First-principles data

1. amine-functionalized monoclinic HfO2(001) bearing 3.8 bridging NH2 and 3.8 bridging OH groups per square nanometer, O atom (bonded to C, and to Hf of the surface; accepting an H bond from O) of intact adsorbed hexafluoroacetylacetone (enol), coverage 0.95 per nm²: r2SCAN on r2SCAN+rVV10 geometries (remark: the surface is metastable, as it has a lower form; at best metastable, as a reacted form is lower; a bond of the surface opens) Bader charge of O (ground state) -1.21 e, Bader charge of O (with the core hole, counting its charge) -0.72 e, adsorbate's gain of Bader electrons with the core hole (which overstates the charge transfer) 0.28